First-principles data

1. alluaudite-like NaCo3(HPO4)2(PO4): HSE06 calculated smallest valence-to-conduction band separation at the same k-point 4.50 eV
2. monoclinic Cs2MnI4 in #11: HSE06 calculated smallest valence-to-conduction band separation at the same k-point 4.41 eV, calculated E_g^SOC 4.23 eV
3. KIn(SO4)2 in C2/m: HSE06 calculated smallest valence-to-conduction band separation at the same k-point 6.16 eV, calculated E_g^SOC 6.01 eV
4. monoclinic CdAu2F12 in #15: r2SCAN calculated smallest valence-to-conduction band separation at the same k-point 2.55 eV, calculated E_g^SOC 2.51 eV
5. tetragonal Ba2GdO3Br in #129: HSE06 calculated smallest valence-to-conduction band separation at the same k-point 4.67 eV
6. monoclinic KAgBaCl4 in #11: HSE06 calculated smallest valence-to-conduction band separation at the same k-point 4.69 eV, calculated E_g^SOC 4.63 eV
7. triclinic H14SiC4N2F6 in #2: HSE06 calculated smallest valence-to-conduction band separation at the same k-point 9.23 eV, calculated E_g^SOC 9.23 eV
8. rhombohedral Ba3TiMoO8 in #160: HSE06 calculated smallest valence-to-conduction band separation at the same k-point 4.22 eV, calculated E_g^SOC 4.15 eV
9. triclinic C8H20Cl2CoN4O4 in #2: r²SCAN+rVV10 calculated smallest valence-to-conduction band separation at the same k-point 1.73 eV
10. rhombohedral Sc2GeAt2 in #166: HSE06 calculated smallest valence-to-conduction band separation at the same k-point 1.26 eV, calculated E_g^SOC 0.00 eV
11. Rb3GaS3 in C2/m: HSE06 calculated smallest valence-to-conduction band separation at the same k-point 3.73 eV, calculated E_g^SOC 3.70 eV
12. K2PbMnBr6 in R-3: r²SCAN+U+rVV10 calculated smallest valence-to-conduction band separation at the same k-point 3.45 eV, calculated E_g^SOC 2.89 eV
13. trigonal Cs3NaW2O8 in #164: HSE06 calculated smallest valence-to-conduction band separation at the same k-point 6.66 eV, calculated E_g^SOC 6.58 eV, calculated lowest direct energy gap with spin–orbit effects 6.65 eV
14. Cs2TlFeF6 in Fm-3m: HSE06 calculated smallest valence-to-conduction band separation at the same k-point 3.94 eV, calculated E_g^SOC 3.91 eV
15. rhombohedral Sr4CoO6 in #167: HSE06 calculated smallest valence-to-conduction band separation at the same k-point 2.75 eV
16. orthorhombic Na2CaZnAs2 in #26: HSE06 calculated smallest valence-to-conduction band separation at the same k-point 0.96 eV, calculated E_g^SOC 0.89 eV
17. monoclinic CaGe2Br6 in #12: HSE06 calculated smallest valence-to-conduction band separation at the same k-point 3.41 eV, calculated E_g^SOC 3.27 eV
18. Sr2CaO3 in P-3m1: HSE06 calculated smallest valence-to-conduction band separation at the same k-point 5.07 eV, calculated E_g^SOC 4.86 eV
19. orthorhombic LiAgNiF4 in #74: HSE06 calculated smallest valence-to-conduction band separation at the same k-point 4.13 eV
20. monoclinic K4Si(P2S6)2 in #15: r²SCAN+rVV10 calculated smallest valence-to-conduction band separation at the same k-point 2.73 eV
21. monoclinic LiLaNpO5 in #15: r2SCAN calculated smallest valence-to-conduction band separation at the same k-point 1.97 eV, calculated E_g^SOC 1.60 eV
22. monoclinic MnTcO4Cl in #12: HSE06 calculated smallest valence-to-conduction band separation at the same k-point 2.42 eV
23. Dy3Au3Sb4 in I-43d: r2SCAN (remark: 4f levels left out) calculated smallest valence-to-conduction band separation at the same k-point 0.92 eV, calculated E_g^SOC 0.69 eV, calculated lowest direct energy gap with spin–orbit effects 0.79 eV
24. monoclinic Bi3In5S12 in #12: HSE06 calculated smallest valence-to-conduction band separation at the same k-point 2.16 eV, calculated E_g^SOC 1.96 eV